Computed values

According to r²SCAN, Ni3TeO6 (space group R3) has a density of 6.42 g/cm³, an energy above competing phases of -35 meV/atom and a cohesive energy of 4.50 eV/atom.

In experiments on BaIn2Sb4 (Pnma), the density is 6.327 g/cm³ (orthorhombic, calculated from lattice parameters). According to r²SCAN, BaIn$_2$Sb$_4$ (space group Pnma, orthorhombic) has a density of 6.06 g/cm³, an energy above competing phases of 18 meV/atom and a cohesive energy of 2.93 eV/atom.

At the r2SCAN+U level, Na$_3$Co$_2$AlO$_6$ (space group C2/m, monoclinic) shows a density of 4.60 g/cm³ and an energy above competing phases of 6 meV/atom.

According to r²SCAN, AlTi3N2 (space group P63/mmc) has a density of 4.64 g/cm³, an energy above competing phases of 15 meV/atom, a cohesive energy of 6.04 eV/atom and a states at Fermi level of 0.49 per eV per atom.

According to r²SCAN, HfTaRe2 (space group Fm-3m) has a density of 18.18 g/cm³, an energy above competing phases of 7 meV/atom, a cohesive energy of 7.79 eV/atom and a states at Fermi level of 0.54 per eV per atom.

According to r²SCAN, NaNi4H8 (space group C2/m) has a density of 3.60 g/cm³, an energy above competing phases of 3 meV/atom, a cohesive energy of 3.05 eV/atom and a states at Fermi level of 0.21 per eV per atom.

At the r2SCAN+rVV10 level, RbSnTe2 (space group I4/mcm) shows a density of 5.28 g/cm³, an energy above competing phases of 36 meV/atom, a cohesive energy of 3.00 eV/atom and a states at Fermi level of 0.27 per eV per atom.

At the r²SCAN level, K2NiF4-type Ba$_2$RuO$_4$ shows a density of 6.81 g/cm³, an energy above competing phases of -9 meV/atom, a cohesive energy of 5.39 eV/atom and a states at Fermi level of 0.28 per eV per atom.

At the r²SCAN level, Sc4Al4O11 (space group P1) shows a density of 4.16 g/cm³, an energy above competing phases of 93 meV/atom and a cohesive energy of 6.64 eV/atom.

At the r²SCAN level, Ba$_2$AmTiO$_6$ (space group P4/mmm, tetragonal) shows a density of 7.44 g/cm³, an energy above competing phases of 56 meV/atom and a cohesive energy of 6.00 eV/atom.

According to r²SCAN, silver tetrabromoaluminate (space group P$\bar{4}$2c, tetragonal) has a density of 3.68 g/cm³, an energy above competing phases of -40 meV/atom and a cohesive energy of 2.99 eV/atom.

At the r²SCAN level, Pr$_6$IrO$_{12}$ (space group R$\bar{3}$, rhombohedral) shows a density of 6.90 g/cm³ and an energy above competing phases of -7 meV/atom.